Computed values

r²SCAN run on BiGeHf2Pt3ScSn in #44 finished: volume = 21.1 Å³ per atom
r²SCAN+D4 run on O4SeZr in #19 finished: volume = 15.0 Å³ per atom